Computed values

crystal & system & method & remark & result \\
\hline
bare (0001)-oriented cobalt surface & ordered monolayer of the carboxylic acid C12H25NO2 (R-COOH → RCOO* + ½ H2, R = 11-aminoundecyl), 5.44 molecules per nm², 2 per cell & BEEF-vdW on rev-vdW-DF2 geometries & not checked against measurements; uncertain by about 0.2 μB & change in the ferromagnetic slab's spin magnetic moment on monolayer formation 0.0 μB per molecule \\
reaction Rh(MeCp)* → Rh* + (MeCp)* on Rh(100) & - & rev-vdW-DF2 & - & Rh–C distance in the transition state, breaking bond 3.10 Å; TS imaginary mode frequency with a frozen slab (absolute value) 41 cm-1; net adsorbate charge at the transition state from Bader analysis -0.20 e; zero-point energy correction to the forward activation energy -0.01 eV \\
Ti(C6H6)2 adsorbed on Si-terminated C54-TiSi2(111) precovered with 1.7 C6H6 per nm² & 1.82 nm² cell & optB88-vdW//rev-vdW-DF2 & the same calculation in rev-vdW-DF2 missed its lab check on clean surfaces & Ead (negative = bound) -1.48 eV \\
substitutional Mn on the Al site at the Σ5(210)[001] symmetric tilt grain boundary of CsCl-type NiAl & 2.73 solute atoms per nm² & PBEsol + Landauer transport & the same calculation in r2SCAN missed its lab check on pure metals' clean boundaries; what a magnetic solute adds depends strongly on the functional; may not be converged & spin-up channel area-specific resistance 1.87 fΩ m²; RA of the spin-down channel alone 1.82 fΩ m² \\